Calculated properties

- interstitial B at the Σ3 (111)[1-10] symmetric tilt grain boundary in CsCl-type NiAl, 1.76 solute atoms per nm²: RPBE (remark: not checked against measurements) segregation energy from the same sort of site in bulk NiAl (negative if bound) (most stable site) -1.24 eV